{"compound": "bare Ir(111)", "system": "band of the rock of CH2 bonded to C and Zn (mixed with the rock of CH3 bonded to C; one mode per cell) at the reacting site after the step ZnEt2 → ZnEt* + Et*, 1.0 nm² cell", "method": "r2SCAN+rVV10", "remark": "noisy force constants; the product may have lower forms", "participation of the named motion in the band [%]": 73}
{"compound": "clean GaN(10-10) slab", "system": "band of the skeletal bend at N bonded to two C and Ga (mixed with the Ga-N stretch of N bonded to two C and Ga; skeletal bend at Ga bonded to four N; one mode per cell) at the reacting site after the step SiMe3(NMe2) → SiMe3* + NMe2*, 1.0 nm² surface cell", "method": "r2SCAN+rVV10", "remark": "the product may have lower forms", "participation of the named motion in the band [%]": 41}
{"compound": "Si(100)-(2×1):H with one H bonded to each Si of every dimer", "system": "band of the skeletal bend at CH bonded to two C and Ru (mixed with the antisymmetric Ru-C stretch of CH bonded to two C and Ru; the lower in wavenumber of 2 such; one mode per cell) at the reacting site after the step Si-H* + Ru(EtCp)(dmpd) → Si-Ru(EtCp)* + Hdmpd (dmpd = 2,4-dimethylpentadienyl), 1.2 nm² surface cell", "method": "r2SCAN+rVV10", "remark": "the product may have lower forms", "participation of the named motion in the band [%]": 52}
{"compound": "OH-terminated α-cristobalite SiO2(101) with 4.9 single Si-OH groups per nm²", "system": "band of the torsion of OH bonded to Si (mixed with the C-O stretch of O bonded to Al and C; the lower in wavenumber of 2 such; one mode per cell) at the reacting site after the step O-SiMe3* + AlMe2(OiPr) → O-AlMe(OiPr)* + SiMe4 (earlier: SiMe3(NMe2) binds at O-H and loses NMe2 as HNMe2), 1.6 nm² surface cell", "method": "r2SCAN+rVV10", "remark": "the product may have lower forms", "participation of the named motion in the band [%]": 45}
{"compound": "amorphous InGaZnO4 slab bearing 6.9 OH per square nanometer of surface", "system": "band of the Ga-O stretch of OH bonded to Ga and Hf (mixed with the Hf-O stretch of OH bonded to Ga and Hf; one mode per cell) at the reacting site after the step O-HfCl3* + H2O → O-HfCl2(OH)* + HCl (earlier: HfCl4 binds at O-H and loses Cl as HCl), 1.2 nm² surface cell", "method": "r2SCAN+rVV10", "remark": "one small patch, and a learned potential made the glass; other bonds also changed, which the equation doesn't show; the product may have lower forms; less sure, as it couples to atoms that were held", "participation of the named motion in the band [%]": 35}
{"compound": "uncovered (0001) face of ruthenium", "system": "band of the skeletal bend at Ru bonded to C and 9 Ru (mixed with the skeletal bend at CH bonded to two C, Pt and Ru; skeletal bend at C bonded to three C and Pt; one mode per cell) at the reacting site after the step Pt(MeCp)Me3 → C9H15Pt* + H* (Pt(MeCp)Me3 dissociates at a C-H bond of the ring's methyl), 1.0 nm² surface cell", "method": "r2SCAN+rVV10", "remark": "the product may have lower forms", "participation of the named motion in the band [%]": 17}
{"compound": "hydroxylated monoclinic HfO2(-111), with 2.3 terminal OH and 2.3 bridging OH per nm²", "system": "band of the rock of CH3 bonded to N (the highest in wavenumber of 3 such; one mode per cell) at the reacting site after the step O-H* + SiMe2(NMe2)2 → O-SiMe2(NMe2)* + HNMe2, 1.3 nm² cell", "method": "r2SCAN+rVV10", "remark": "the product may have lower forms", "participation of the named motion in the band [%]": 74}
{"compound": "ZB ZnS(110) at a coverage of 1 H2S per top-layer Zn (2/3 as H2S*, 1/3 as SH* + H*)", "system": "band of the rock of CH3 bonded to Si (mixed with the antisymmetric Si-C stretch of CH3 bonded to Si; the 3rd highest in wavenumber of 3 such; 2 modes per cell) at the reacting site after the step S-H* + SiMe3(NMe2) → S-SiMe3* + HNMe2, 1.2 nm² surface cell", "method": "r2SCAN+rVV10", "remark": "the product may have lower forms", "participation of the named motion in the band [%]": 75}
{"compound": "a-Si3N4 surface model with NH2 and NH terminations (areal densities of 4.3 and 4.3 nm⁻², respectively)", "system": "band of the symmetric Si-C stretch of CH3 bonded to Si (one mode per cell) at the reacting site after the step N-H* + SiMe3(NMe2) → N-SiMe3* + HNMe2, 1.2 nm² surface cell", "method": "r2SCAN+rVV10", "remark": "one small patch, and a learned potential made the glass; the product may have lower forms; less sure, as it couples to atoms that were held", "participation of the named motion in the band [%]": 67}
{"compound": "AlN(10-10) surface with each top-layer Al capped by one NH2 and each top-layer N by one H", "system": "band of the scissor of NH2 bonded to Al and Hf (one mode per cell) at the reacting site before the step N-H* + N-Hf(NH2)3* → (N)2Hf(NH2)2* + NH3 (earlier: HfCl4 binds at N-H and loses Cl as HCl, then NH3 replaces the grafted group's Cl with NH2, releasing HCl (three times)), 0.9 nm² surface cell", "method": "r2SCAN+rVV10", "participation of the named motion in the band [%]": 72}
{"compound": "uncovered (110) face of tungsten", "system": "band of the bend of CH bonded to two C and two W (mixed with the bend of CH bonded to two C and W; the 5th highest in wavenumber of 5 such; one mode per cell) at the reacting site after the step RuCp2 → Ru(C5H5)* + C5H5*, 1.1 nm² surface cell", "method": "r2SCAN+rVV10", "remark": "the product may have lower forms", "participation of the named motion in the band [%]": 38}
{"compound": "hydroxylated hexagonal La2O3(0001), with 10.0 OH per nm²", "system": "band of the bend of OH bonded to three La (mixed with the antisymmetric La-O stretch of OH bonded to three La; the 6th highest in wavenumber of 6 such; 6 modes per cell), 1.2 nm² cell", "method": "r2SCAN+rVV10", "remark": "one of several forms of this termination", "participation of the named motion in the band [%]": 62}
{"compound": "hydroxylated MgO(111), with 13.1 bridging OH per nm²", "system": "band of the skeletal bend at N bonded to two C and Hf (mixed with the antisymmetric Hf-N stretch of N bonded to two C and Hf; rock of CH3 bonded to N; one mode per cell) at the reacting site after the step O-H* + Hf(NMe2)4 → O-Hf(NMe2)3* + HNMe2, 0.9 nm² surface cell", "method": "r2SCAN+rVV10", "remark": "the product may have lower forms", "participation of the named motion in the band [%]": 28}